Relaxed structures from a DFT study of F on C's site at the Si core of the basal 90° Shockley partial in SiC (P63mc)

They can include metastable forms and reference structures, such as a clean host or a free molecule. Learned potentials proposed many of the starting structures, and made any amorphous part.

The defect in the dipole's cell (C447FSi448, charge +1), relaxed in r2SCAN:
896
Lattice="19.5304 -20.1947 -1.4829 17.7455 20.1947 1.5496 0 0 12.3107" pbc="T T T"
C 7.008 -2.978 -0.082
C 28.106 -2.747 -0.07
Si 5.33 -2.253 -0.1
C 19.104 -17.964 -0.022
Si 20.904 -17.343 -0.027
C 15.708 -15.39 0.003
C 20.986 -15.449 -0.004
Si 17.477 -14.781 0.002
Si 22.779 -14.828 0
C 17.507 -12.893 0.019
C 22.815 -12.923 0.024
Si 15.742 -12.265 0.021
Si 21.043 -12.286 0.024
Si 26.388 -12.322 0.045
C 10.429 -10.411 0.028
C 15.737 -10.388 0.036
C 21.051 -10.391 0.041
C 26.396 -10.404 0.049
Si 13.963 -9.771 0.037
Si 19.272 -9.757 0.043
Si 24.612 -9.761 0.047
C 8.646 -7.949 0.008
C 29.969 -7.833 0.045
Si 10.419 -7.353 0.04
C 31.798 -5.309 0.031
Si 6.932 -4.851 -0.03
Si 28.135 -4.67 -0.013
C 33.691 -2.786 0.01
Si 31.915 -2.118 0
C 13.94 -7.895 0.054
C 19.248 -7.861 0.06
C 24.603 -7.848 0.059
Si 15.695 -7.254 0.062
Si 21.018 -7.233 0.064
Si 26.38 -7.21 0.056
C 10.41 -5.505 0.064
C 15.643 -5.371 0.085
C 20.965 -5.34 0.082
C 26.353 -5.3 0.064
Si 12.137 -4.815 0.086
Si 17.39 -4.725 0.089
Si 22.731 -4.699 0.085
C 12.083 -2.931 0.133
C 17.278 -2.833 0.111
C 22.62 -2.803 0.112
Si 15.481 -2.216 0.123
Si 20.791 -2.188 0.111
Si 26.204 -2.112 0.098
C 20.588 -0.304 0.133
Si 18.776 0.324 0.125
Si 10.319 -2.406 0.159
C 15.259 -0.332 0.15
Si 13.43 0.28 0.198
Si 24.071 0.366 0.184
C 25.895 -0.232 0.268
C 9.897 -0.573 0.455
F 29.154 -0.644 0.622
C 8.309 -0.558 1.103
Si 7.888 -2.391 1.444
C 2.928 -0.317 1.419
Si 4.758 0.293 1.37
C 4.939 2.183 1.434
Si 6.78 2.765 1.441
Si 18.259 -17.322 1.523
C 23.659 -15.472 1.535
C 18.336 -15.431 1.538
Si 20.118 -14.807 1.54
Si 14.85 -14.747 1.545
Si 7.765 -7.348 1.54
C 7.777 -5.493 1.524
C 4.432 -2.874 1.451
C 30.927 -2.714 1.542
Si 29.074 -2.377 1.457
Si 2.709 -2.212 1.456
Si 34.655 -2.173 1.537
C 34.867 -0.281 1.51
Si 36.679 0.34 1.512
C 31.631 2.379 1.545
Si 33.394 2.93 1.54
Si 28.185 3.014 1.543
C 6.822 4.674 1.496
C 28.194 4.862 1.542
C 12.206 9.776 1.55
Si 10.429 10.428 1.54
C 15.796 12.314 1.532
C 21.098 12.285 1.536
Si 17.582 12.935 1.53
Si 22.87 12.888 1.537
Si 12.236 12.971 1.529
C 17.637 14.829 1.509
C 22.905 14.765 1.514
Si 14.085 15.499 1.508
Si 19.43 15.455 1.504
C 19.545 17.352 1.475
Si 17.802 18 1.479
C 14.864 -12.873 1.56
C 20.154 -12.909 1.56
C 25.488 -12.949 1.578
Si 13.095 -12.26 1.56
Si 18.388 -12.274 1.562
Si 23.712 -12.3 1.569
C 13.088 -10.397 1.573
C 18.389 -10.387 1.579
C 23.722 -10.395 1.584
Si 11.313 -9.8 1.57
Si 16.614 -9.758 1.58
Si 21.939 -9.758 1.584
Si 27.288 -9.761 1.591
C 11.3 -7.94 1.58
C 16.587 -7.87 1.598
C 21.923 -7.853 1.6
C 27.289 -7.831 1.595
Si 13.052 -7.293 1.595
Si 18.35 -7.24 1.603
Si 23.699 -7.22 1.602
Si 29.073 -7.196 1.582
C 13.017 -5.42 1.621
C 18.293 -5.353 1.623
C 23.659 -5.318 1.619
C 29.073 -5.249 1.561
Si 9.54 -4.915 1.604
Si 14.75 -4.748 1.629
Si 20.05 -4.714 1.626
Si 25.434 -4.665 1.617
Si 30.909 -4.672 1.565
C 19.934 -2.821 1.647
C 25.35 -2.758 1.649
Si 31.38 0.539 1.638
C 10.513 2.085 1.65
C 15.943 2.203 1.648
C 21.262 2.228 1.641
C 26.464 2.372 1.635
Si 12.307 2.768 1.648
Si 17.706 2.838 1.637
Si 22.998 2.876 1.64
C 12.24 4.672 1.604
C 17.619 4.727 1.609
C 22.929 4.759 1.608
Si 8.628 5.283 1.562
Si 14.023 5.331 1.603
Si 19.383 5.366 1.605
Si 24.67 5.432 1.598
Si 29.957 5.464 1.552
C 8.637 7.215 1.554
C 13.994 7.24 1.578
C 19.341 7.259 1.583
C 24.646 7.301 1.58
C 29.958 7.329 1.566
Si 12.206 7.861 1.569
Si 17.56 7.881 1.578
Si 22.871 7.896 1.58
Si 28.183 7.928 1.568
C 17.55 9.773 1.558
C 22.857 9.767 1.564
Si 15.776 10.409 1.551
Si 21.089 10.398 1.557
Si 26.397 10.384 1.568
C 9.556 -3.086 1.669
C 14.651 -2.856 1.66
Si 12.867 -2.258 1.682
Si 18.125 -2.2 1.651
Si 23.484 -2.165 1.654
C 17.926 -0.315 1.665
C 23.251 -0.284 1.707
Si 16.11 0.31 1.68
Si 21.435 0.338 1.673
C 12.579 -0.376 1.764
Si 26.751 0.535 1.829
Si 10.706 0.186 1.894
Si 7.492 0.206 2.751
Si 29.165 0.629 2.773
C 5.618 -0.36 2.881
Si 6.932 -4.851 3.048
C 7.008 -2.978 2.996
Si 5.33 -2.253 2.978
Si 2.072 0.323 2.966
C 7.686 2.104 2.97
C 2.242 2.214 2.99
Si 4.058 2.825 2.982
Si 5.932 5.329 3.036
C 14.965 14.85 3.046
C 20.285 14.809 3.048
Si 22.067 15.423 3.044
Si 16.772 15.471 3.044
C 16.88 17.37 3.021
C 19.112 -17.965 3.058
Si 20.909 -17.342 3.053
C 15.698 -15.41 3.078
C 20.988 -15.449 3.075
Si 17.472 -14.791 3.08
Si 22.78 -14.828 3.079
C 17.503 -12.899 3.098
C 22.816 -12.923 3.103
Si 15.742 -12.262 3.102
Si 21.044 -12.285 3.103
Si 26.389 -12.321 3.124
C 10.427 -10.409 3.105
C 15.737 -10.387 3.117
C 21.051 -10.39 3.12
C 26.397 -10.403 3.128
Si 13.963 -9.771 3.116
Si 19.272 -9.756 3.122
Si 24.616 -9.756 3.125
C 8.646 -7.948 3.086
C 13.94 -7.894 3.132
C 19.248 -7.861 3.139
C 24.61 -7.838 3.138
C 29.969 -7.83 3.124
Si 10.418 -7.353 3.118
Si 15.695 -7.254 3.14
Si 21.018 -7.232 3.142
Si 26.391 -7.197 3.138
C 10.41 -5.505 3.142
C 26.372 -5.271 3.148
C 31.802 -5.309 3.101
Si 28.161 -4.628 3.117
C 33.716 -2.803 3.075
C 28.152 -2.626 3.07
Si 31.957 -2.121 3.081
C 32.293 -0.246 3.055
Si 34.066 0.363 3.059
C 34.222 2.255 3.072
C 29.041 2.455 3.074
Si 9.547 2.69 3.141
Si 30.796 3.017 3.085
C 9.53 4.625 3.119
C 14.939 4.711 3.148
C 20.281 4.737 3.147
C 25.558 4.827 3.133
C 30.827 4.867 3.097
Si 11.323 5.294 3.133
Si 16.712 5.354 3.143
Si 22.035 5.382 3.142
Si 27.31 5.469 3.096
C 11.312 7.218 3.11
C 16.673 7.253 3.12
C 21.999 7.267 3.121
C 27.3 7.328 3.103
Si 9.531 7.858 3.094
Si 14.886 7.873 3.114
Si 20.221 7.885 3.118
Si 25.523 7.915 3.114
C 9.536 9.783 3.081
C 14.881 9.774 3.093
C 20.207 9.768 3.099
C 25.512 9.775 3.108
Si 13.104 10.414 3.086
Si 18.438 10.405 3.093
Si 23.738 10.388 3.1
C 13.122 12.331 3.068
C 18.455 12.302 3.071
C 23.738 12.26 3.081
Si 14.917 12.949 3.065
Si 20.232 12.92 3.07
C 15.643 -5.371 3.163
C 20.965 -5.34 3.16
Si 12.137 -4.815 3.164
Si 17.39 -4.725 3.166
Si 22.732 -4.698 3.164
C 12.082 -2.931 3.211
C 17.277 -2.833 3.188
C 22.621 -2.803 3.189
Si 10.318 -2.406 3.236
Si 15.481 -2.217 3.2
Si 20.792 -2.189 3.187
Si 26.223 -2.083 3.188
C 15.258 -0.332 3.228
C 20.59 -0.305 3.204
Si 18.777 0.324 3.2
Si 24.103 0.375 3.244
C 13.249 2.171 3.199
C 18.613 2.216 3.179
C 23.889 2.259 3.18
Si 15.023 2.819 3.182
Si 20.364 2.852 3.174
Si 25.591 2.966 3.17
C 25.953 -0.21 3.333
Si 13.429 0.28 3.276
C 9.896 -0.573 3.533
C 8.308 -0.558 4.181
C 29.674 -0.192 4.4
Si 4.758 0.293 4.448
C 4.432 -2.875 4.529
Si 7.888 -2.391 4.522
Si 2.709 -2.212 4.534
C 2.928 -0.317 4.497
C 4.939 2.183 4.512
Si 6.78 2.766 4.519
C 18.003 19.896 4.532
Si 18.255 -17.326 4.599
C 23.659 -15.472 4.613
C 18.334 -15.435 4.616
Si 14.84 -14.764 4.619
Si 20.116 -14.809 4.617
C 14.86 -12.884 4.635
C 20.153 -12.91 4.637
Si 13.095 -12.259 4.639
Si 18.386 -12.277 4.64
Si 23.713 -12.298 4.647
Si 11.312 -9.801 4.648
Si 7.764 -7.348 4.618
C 7.777 -5.493 4.601
C 29.091 -5.244 4.648
Si 30.923 -4.661 4.643
C 30.999 -2.757 4.616
Si 34.668 -2.178 4.613
Si 29.225 -2.042 4.568
C 34.899 -0.285 4.597
Si 36.696 0.338 4.597
Si 31.458 0.399 4.568
C 31.603 2.294 4.602
Si 33.378 2.898 4.612
Si 28.177 3.042 4.621
C 6.822 4.674 4.574
C 28.185 4.885 4.631
Si 8.628 5.283 4.64
Si 29.953 5.477 4.637
C 8.637 7.216 4.632
C 29.956 7.338 4.649
Si 12.205 7.861 4.647
Si 28.181 7.93 4.647
C 12.206 9.777 4.627
C 17.55 9.773 4.635
C 22.857 9.767 4.641
Si 10.429 10.429 4.619
Si 15.776 10.409 4.628
Si 21.088 10.398 4.635
Si 26.396 10.385 4.646
C 15.796 12.314 4.607
C 21.097 12.285 4.614
Si 17.582 12.934 4.606
Si 22.869 12.889 4.615
Si 12.238 12.972 4.603
C 17.638 14.828 4.585
C 22.905 14.765 4.592
Si 14.094 15.492 4.583
Si 19.431 15.454 4.581
C 19.547 17.352 4.551
Si 17.805 18 4.554
C 25.489 -12.949 4.655
C 13.089 -10.397 4.652
C 18.389 -10.389 4.657
C 23.724 -10.392 4.661
Si 16.614 -9.758 4.659
Si 21.941 -9.756 4.662
Si 27.29 -9.756 4.67
C 11.3 -7.941 4.658
C 16.587 -7.87 4.677
C 21.925 -7.851 4.678
C 27.293 -7.825 4.673
Si 13.052 -7.293 4.673
Si 18.35 -7.239 4.681
Si 23.702 -7.215 4.68
Si 29.077 -7.185 4.663
C 13.017 -5.42 4.699
C 18.293 -5.352 4.701
C 23.662 -5.314 4.696
Si 9.54 -4.915 4.682
Si 14.75 -4.748 4.707
Si 20.05 -4.713 4.703
Si 25.438 -4.652 4.698
C 9.555 -3.086 4.747
C 14.651 -2.856 4.738
C 19.934 -2.821 4.723
C 25.354 -2.747 4.722
Si 18.125 -2.2 4.727
Si 23.488 -2.16 4.728
C 17.926 -0.315 4.74
Si 21.437 0.339 4.74
C 10.513 2.085 4.728
C 15.943 2.203 4.725
C 21.261 2.229 4.714
C 26.449 2.391 4.713
Si 12.307 2.769 4.725
Si 17.706 2.838 4.713
Si 22.997 2.876 4.713
C 12.24 4.672 4.682
C 17.619 4.727 4.686
C 22.929 4.759 4.683
Si 14.023 5.331 4.68
Si 19.383 5.366 4.682
Si 24.67 5.432 4.67
C 13.994 7.24 4.656
C 19.342 7.259 4.66
C 24.647 7.301 4.655
Si 17.56 7.881 4.656
Si 22.871 7.896 4.656
Si 12.866 -2.258 4.759
C 12.579 -0.376 4.842
C 23.256 -0.279 4.765
Si 16.11 0.311 4.756
Si 26.665 0.548 4.949
Si 10.706 0.186 4.972
Si 7.491 0.206 5.829
Si 28.851 0.561 5.873
C 5.616 -0.36 5.959
Si 2.075 0.322 6.048
C 7.686 2.104 6.048
C 19.106 -17.967 6.136
Si 20.905 -17.344 6.13
Si 6.931 -4.851 6.126
C 7.008 -2.978 6.074
C 28.17 -2.601 6.128
Si 5.329 -2.253 6.056
Si 31.973 -2.147 6.149
C 32.264 -0.26 6.104
Si 34.057 0.356 6.129
C 2.244 2.214 6.07
C 34.215 2.247 6.147
C 29.022 2.404 6.129
Si 4.059 2.825 6.061
Si 30.778 2.959 6.143
Si 5.932 5.329 6.114
C 13.123 12.332 6.144
C 18.454 12.302 6.149
Si 14.918 12.946 6.143
Si 20.232 12.92 6.148
C 14.969 14.845 6.124
C 20.285 14.809 6.125
Si 22.067 15.423 6.122
Si 16.775 15.468 6.121
C 16.889 17.365 6.098
C 15.692 -15.418 6.153
C 20.986 -15.45 6.152
Si 17.467 -14.795 6.157
Si 22.779 -14.828 6.156
C 17.501 -12.903 6.175
C 22.815 -12.923 6.18
Si 15.739 -12.268 6.177
Si 21.043 -12.286 6.18
Si 26.389 -12.32 6.201
C 10.428 -10.412 6.184
C 15.736 -10.391 6.194
C 21.051 -10.39 6.197
C 26.398 -10.401 6.205
Si 13.963 -9.772 6.194
Si 19.272 -9.757 6.199
Si 24.618 -9.753 6.203
C 8.646 -7.95 6.163
C 13.94 -7.895 6.21
C 19.249 -7.861 6.216
C 24.613 -7.834 6.215
C 29.972 -7.831 6.201
Si 10.418 -7.353 6.196
Si 15.695 -7.254 6.218
Si 21.019 -7.231 6.219
Si 26.395 -7.185 6.215
C 10.41 -5.505 6.22
C 15.643 -5.371 6.241
C 20.966 -5.339 6.237
C 26.38 -5.26 6.223
C 31.809 -5.317 6.182
Si 12.137 -4.816 6.242
Si 17.39 -4.724 6.244
Si 22.733 -4.696 6.24
Si 28.174 -4.581 6.18
C 33.735 -2.809 6.157
Si 9.547 2.691 6.219
Si 20.362 2.852 6.249
Si 25.574 2.975 6.244
C 9.53 4.625 6.197
C 14.939 4.711 6.225
C 20.281 4.738 6.224
C 25.55 4.834 6.212
C 30.818 4.829 6.165
Si 11.323 5.294 6.211
Si 16.713 5.354 6.221
Si 22.035 5.383 6.218
Si 27.302 5.478 6.176
C 11.312 7.219 6.188
C 16.673 7.253 6.198
C 21.999 7.268 6.198
C 27.296 7.334 6.185
Si 9.531 7.859 6.172
Si 14.886 7.873 6.192
Si 20.221 7.885 6.195
Si 25.52 7.918 6.192
C 9.536 9.784 6.158
C 14.882 9.774 6.171
C 20.207 9.769 6.177
C 25.51 9.776 6.186
Si 13.104 10.415 6.163
Si 18.438 10.405 6.17
Si 23.736 10.388 6.178
C 23.737 12.261 6.159
C 12.082 -2.931 6.289
C 17.278 -2.832 6.266
C 22.621 -2.8 6.262
Si 10.318 -2.406 6.314
Si 15.481 -2.216 6.278
Si 20.792 -2.187 6.262
Si 26.224 -2.077 6.265
C 15.259 -0.331 6.305
C 20.589 -0.303 6.275
Si 18.777 0.325 6.274
Si 24.055 0.37 6.328
C 13.249 2.172 6.277
C 18.612 2.216 6.255
C 23.874 2.26 6.258
Si 15.023 2.819 6.26
C 25.849 -0.222 6.423
Si 13.43 0.28 6.353
C 9.896 -0.573 6.611
C 8.308 -0.558 7.259
C 29.635 -0.199 7.428
Si 4.757 0.292 7.528
C 4.431 -2.875 7.608
Si 7.888 -2.391 7.6
Si 2.708 -2.212 7.613
Si 29.209 -2.054 7.631
C 2.926 -0.317 7.58
Si 31.42 0.391 7.609
C 4.939 2.183 7.591
Si 6.78 2.765 7.597
C 19.549 17.35 7.63
Si 17.808 17.998 7.634
C 18.01 19.894 7.618
Si 18.247 -17.328 7.675
C 23.658 -15.473 7.691
C 18.329 -15.437 7.693
Si 14.836 -14.77 7.694
Si 20.113 -14.81 7.694
C 14.858 -12.889 7.713
C 20.152 -12.912 7.714
C 25.488 -12.949 7.732
Si 13.093 -12.265 7.714
Si 18.384 -12.279 7.717
Si 23.713 -12.299 7.723
C 13.088 -10.401 7.729
C 18.388 -10.391 7.734
C 23.724 -10.392 7.737
Si 11.313 -9.802 7.726
Si 16.614 -9.76 7.736
Si 21.941 -9.756 7.739
Si 27.29 -9.756 7.746
C 11.301 -7.942 7.735
C 27.293 -7.825 7.749
Si 7.765 -7.348 7.696
Si 29.077 -7.182 7.736
C 7.777 -5.493 7.679
C 29.089 -5.244 7.717
Si 30.92 -4.663 7.717
C 30.995 -2.76 7.69
Si 34.668 -2.182 7.694
C 34.883 -0.288 7.675
Si 36.686 0.337 7.675
C 31.592 2.279 7.673
Si 33.367 2.89 7.684
Si 28.167 3.029 7.681
C 6.822 4.674 7.652
C 28.183 4.873 7.703
Si 8.628 5.283 7.717
Si 24.665 5.437 7.748
Si 29.952 5.46 7.706
C 8.637 7.216 7.71
C 13.994 7.24 7.734
C 19.342 7.258 7.738
C 24.645 7.304 7.734
C 29.956 7.326 7.723
Si 12.206 7.861 7.724
Si 17.56 7.881 7.733
Si 22.87 7.897 7.735
Si 28.182 7.927 7.725
C 12.207 9.777 7.704
C 17.55 9.773 7.713
C 22.856 9.768 7.719
Si 10.43 10.431 7.696
Si 15.776 10.408 7.706
Si 21.088 10.399 7.713
Si 26.396 10.383 7.724
C 15.796 12.313 7.686
C 21.097 12.285 7.692
Si 17.582 12.933 7.685
Si 22.869 12.889 7.693
Si 12.24 12.971 7.682
C 17.639 14.827 7.664
C 22.904 14.765 7.67
Si 14.098 15.486 7.662
Si 19.431 15.453 7.66
C 16.587 -7.871 7.754
C 21.925 -7.852 7.755
Si 13.052 -7.293 7.751
Si 18.35 -7.24 7.758
Si 23.702 -7.215 7.757
C 13.017 -5.42 7.776
C 18.293 -5.352 7.778
C 23.66 -5.314 7.772
Si 9.54 -4.915 7.76
Si 14.75 -4.748 7.784
Si 20.05 -4.713 7.78
Si 25.437 -4.654 7.77
C 9.555 -3.086 7.824
C 14.651 -2.856 7.815
C 19.935 -2.819 7.8
C 25.346 -2.753 7.797
Si 12.867 -2.258 7.837
Si 18.125 -2.199 7.805
Si 23.48 -2.16 7.805
C 17.929 -0.314 7.818
C 23.216 -0.281 7.848
Si 16.111 0.311 7.834
Si 21.418 0.339 7.821
C 10.513 2.085 7.805
C 15.944 2.203 7.803
C 21.253 2.229 7.793
C 26.432 2.393 7.785
Si 12.307 2.769 7.803
Si 17.706 2.838 7.791
Si 22.988 2.879 7.789
C 12.24 4.672 7.759
C 17.62 4.727 7.764
C 22.926 4.761 7.762
Si 14.024 5.331 7.758
Si 19.383 5.366 7.76
C 12.58 -0.376 7.919
Si 10.706 0.186 8.049
Si 26.615 0.545 7.999
Si 7.492 0.206 8.906
Si 28.824 0.543 8.895
C 5.618 -0.36 9.037
Si 5.33 -2.253 9.134
Si 2.067 0.323 9.129
C 7.687 2.104 9.126
C 2.24 2.213 9.148
Si 4.057 2.825 9.138
C 19.098 -17.966 9.213
Si 20.901 -17.344 9.208
C 20.984 -15.451 9.229
C 15.689 -15.419 9.231
Si 17.466 -14.796 9.234
Si 22.778 -14.829 9.233
C 8.647 -7.95 9.241
Si 6.932 -4.851 9.203
Si 28.167 -4.599 9.245
C 7.008 -2.978 9.152
C 33.725 -2.809 9.235
C 28.154 -2.624 9.196
Si 31.962 -2.149 9.219
C 32.233 -0.261 9.173
Si 34.03 0.356 9.204
C 34.205 2.244 9.222
C 29.008 2.386 9.198
Si 30.769 2.949 9.212
C 30.814 4.819 9.239
Si 5.931 5.329 9.191
Si 9.531 7.859 9.249
C 9.536 9.783 9.235
C 14.882 9.774 9.249
Si 13.105 10.414 9.241
Si 18.437 10.405 9.249
C 13.124 12.329 9.224
C 18.454 12.302 9.228
C 23.737 12.26 9.237
Si 14.918 12.945 9.222
Si 20.232 12.92 9.227
C 14.97 14.843 9.205
C 20.284 14.81 9.204
Si 22.066 15.423 9.2
Si 16.775 15.468 9.201
C 16.89 17.365 9.179
C 17.5 -12.903 9.253
C 22.815 -12.924 9.256
Si 15.738 -12.27 9.254
Si 21.043 -12.286 9.256
Si 26.389 -12.321 9.278
C 10.429 -10.413 9.261
C 15.736 -10.392 9.271
C 21.051 -10.391 9.273
C 26.397 -10.403 9.281
Si 13.963 -9.773 9.271
Si 19.272 -9.757 9.275
Si 24.616 -9.755 9.28
C 13.94 -7.895 9.287
C 19.248 -7.861 9.293
C 24.61 -7.837 9.292
C 29.972 -7.838 9.274
Si 10.419 -7.353 9.273
Si 15.695 -7.254 9.295
Si 21.018 -7.232 9.296
Si 26.392 -7.192 9.291
C 10.41 -5.505 9.297
C 15.643 -5.371 9.318
C 20.964 -5.339 9.314
C 26.374 -5.268 9.299
C 31.806 -5.319 9.26
Si 12.137 -4.815 9.319
Si 17.39 -4.724 9.321
Si 22.73 -4.697 9.317
C 17.278 -2.832 9.343
C 22.617 -2.801 9.341
Si 20.79 -2.186 9.342
Si 26.21 -2.09 9.335
C 18.611 2.216 9.335
C 23.866 2.259 9.334
Si 9.547 2.691 9.296
Si 15.024 2.819 9.338
Si 20.362 2.852 9.33
Si 25.562 2.982 9.314
C 9.53 4.625 9.274
C 14.939 4.711 9.303
C 20.281 4.737 9.304
C 25.548 4.837 9.289
Si 11.323 5.294 9.288
Si 16.713 5.354 9.298
Si 22.034 5.382 9.298
Si 27.304 5.466 9.253
C 11.312 7.219 9.265
C 16.674 7.253 9.275
C 21.999 7.267 9.277
C 27.299 7.324 9.264
Si 14.887 7.872 9.27
Si 20.221 7.885 9.274
Si 25.521 7.914 9.271
C 20.207 9.768 9.255
C 25.512 9.773 9.264
Si 23.737 10.387 9.256
C 12.083 -2.931 9.366
Si 10.319 -2.406 9.392
Si 15.481 -2.216 9.356
C 15.26 -0.331 9.383
C 20.585 -0.302 9.362
Si 13.43 0.28 9.431
Si 18.775 0.325 9.357
Si 24.029 0.368 9.397
C 13.25 2.172 9.354
C 25.816 -0.231 9.477
C 9.897 -0.573 9.688
C 8.309 -0.558 10.337
C 29.614 -0.234 10.438
Si 4.758 0.292 10.604
C 4.432 -2.874 10.685
Si 7.888 -2.391 10.677
Si 2.708 -2.212 10.69
Si 29.191 -2.104 10.681
C 2.927 -0.317 10.654
Si 31.389 0.394 10.686
C 4.939 2.183 10.668
C 31.583 2.277 10.748
Si 6.78 2.765 10.674
C 6.822 4.674 10.729
C 17.637 14.829 10.745
C 22.905 14.765 10.747
Si 14.094 15.487 10.739
Si 19.43 15.455 10.739
C 19.545 17.352 10.711
Si 17.801 17.999 10.716
C 17.992 19.895 10.701
Si 18.246 -17.326 10.754
C 23.658 -15.473 10.768
C 18.33 -15.435 10.77
Si 14.838 -14.769 10.775
Si 20.114 -14.809 10.771
C 14.857 -12.888 10.791
C 20.153 -12.911 10.791
C 25.488 -12.949 10.81
Si 13.094 -12.263 10.791
Si 18.387 -12.275 10.793
Si 23.712 -12.3 10.8
C 13.088 -10.4 10.805
C 18.389 -10.388 10.81
C 23.722 -10.395 10.814
Si 11.313 -9.801 10.803
Si 16.614 -9.758 10.812
Si 21.939 -9.758 10.816
Si 27.288 -9.761 10.823
C 11.301 -7.941 10.813
C 16.587 -7.87 10.831
C 21.922 -7.854 10.832
C 27.29 -7.833 10.826
Si 7.765 -7.348 10.773
Si 13.052 -7.293 10.828
Si 18.35 -7.24 10.835
Si 23.698 -7.22 10.834
Si 29.076 -7.198 10.806
C 7.777 -5.493 10.756
C 23.655 -5.319 10.849
C 29.086 -5.27 10.783
Si 9.54 -4.915 10.837
Si 25.429 -4.665 10.844
Si 30.914 -4.671 10.793
C 30.981 -2.763 10.768
Si 34.646 -2.175 10.776
C 34.832 -0.28 10.768
Si 36.663 0.34 10.76
Si 33.363 2.89 10.761
Si 28.161 3.016 10.754
C 12.24 4.672 10.837
C 17.619 4.727 10.843
C 22.928 4.759 10.842
C 28.189 4.856 10.789
Si 8.628 5.283 10.795
Si 14.024 5.331 10.836
Si 19.383 5.366 10.838
Si 24.668 5.432 10.831
Si 29.956 5.455 10.783
C 8.637 7.216 10.787
C 13.994 7.239 10.811
C 19.342 7.258 10.816
C 24.646 7.3 10.814
C 29.956 7.322 10.8
Si 12.206 7.861 10.802
Si 17.56 7.881 10.811
Si 22.87 7.895 10.813
Si 28.182 7.926 10.802
C 12.207 9.776 10.783
C 17.55 9.773 10.791
C 22.857 9.767 10.797
Si 10.43 10.427 10.771
Si 15.776 10.409 10.785
Si 21.088 10.398 10.79
Si 26.397 10.383 10.802
C 15.795 12.314 10.766
C 21.097 12.285 10.769
Si 17.581 12.935 10.764
Si 22.87 12.888 10.771
Si 12.239 12.969 10.759
C 13.017 -5.42 10.854
C 18.293 -5.352 10.856
Si 14.75 -4.748 10.862
Si 20.05 -4.713 10.859
C 9.556 -3.086 10.902
C 14.652 -2.856 10.893
C 19.935 -2.82 10.88
C 25.336 -2.76 10.873
Si 12.867 -2.258 10.915
Si 18.125 -2.2 10.884
Si 23.477 -2.162 10.884
C 17.927 -0.314 10.898
C 23.233 -0.28 10.941
Si 16.11 0.311 10.913
Si 21.425 0.339 10.908
C 10.513 2.085 10.883
C 15.944 2.203 10.882
C 21.257 2.229 10.875
C 26.417 2.403 10.856
Si 12.307 2.769 10.881
Si 17.706 2.838 10.87
Si 22.993 2.876 10.873
C 12.58 -0.376 10.997
Si 26.542 0.55 11.022
Si 10.707 0.186 11.127
Si 28.702 0.567 11.75
Si 7.492 0.206 11.983
C 5.618 -0.36 12.114
Si 2.07 0.323 12.201
C 7.687 2.104 12.203
C 2.24 2.214 12.223
Si 4.057 2.825 12.215
C 32.092 -0.218 12.326
Si 33.978 0.372 12.311
C 29.025 2.308 12.295
C 34.198 2.255 12.305
Si 30.787 2.941 12.301
C 30.81 4.813 12.318
Si 5.932 5.328 12.269
Si 27.307 5.468 12.334
C 11.312 7.218 12.343
C 27.299 7.326 12.338
Si 9.531 7.858 12.326
Si 14.886 7.873 12.347
Si 25.522 7.914 12.349
C 9.536 9.782 12.313
C 14.881 9.774 12.327
C 20.207 9.768 12.332
C 25.512 9.774 12.341
Si 13.104 10.415 12.32
Si 18.438 10.405 12.326
Si 23.738 10.387 12.333
C 13.121 12.332 12.303
C 18.455 12.302 12.306
C 23.738 12.26 12.314
Si 14.916 12.949 12.302
Si 20.232 12.92 12.304
C 14.964 14.85 12.286
C 20.284 14.809 12.282
Si 22.067 15.423 12.277
Si 16.77 15.471 12.28
C 16.874 17.372 12.26
C 13.249 2.171 12.432
C 18.613 2.216 12.413
C 23.883 2.255 12.419
Si 9.547 2.69 12.374
Si 15.023 2.818 12.416
Si 20.363 2.852 12.409
Si 25.581 2.971 12.41
C 9.53 4.625 12.352
C 14.939 4.711 12.381
C 20.281 4.737 12.382
C 25.555 4.829 12.373
Si 11.323 5.294 12.366
Si 16.713 5.354 12.376
Si 22.035 5.382 12.377
C 16.673 7.253 12.353
C 21.999 7.267 12.355
Si 20.221 7.885 12.352
C 17.999 19.895 13.768
